Computed values

reaction Ru(Me-amd)2(CO)2* → Ru(CH3NC(CH3)NCH2)(Me-amd)(CO)2* + H* on Ru(10-15) precovered with 10.6 B per nm², 1.69 nm² cell, Me-amd: N,N'-dimethylacetamidinate
functional: r²SCAN+rVV10//rev-vdW-DF2
remark: the same calculation in rev-vdW-DF2 missed its lab check on clean surfaces' barriers; the barrier may be far too high, as the path may not begin at the reactant's lowest pose; the surface itself rearranges; the search may have missed a lower arrangement of the layer; it binds differently on the clean surface
E$_{TS}$(covered) − E$_{TS}$(clean), both relative to the gas phase: 2.61 eV

chd* → cyclo[CH$_{2}$CHCHCHCHCH]* + H* on Mo(110) at a CO precoverage of 10.7 nm⁻², 1.12 nm² cell, chd: 1,3-cyclohexadiene
functional: RPBE//rev-vdW-DF2
remark: it binds differently on the clean surface
E$_{TS}$(covered) − E$_{TS}$(clean), both relative to the gas phase: 4.27 eV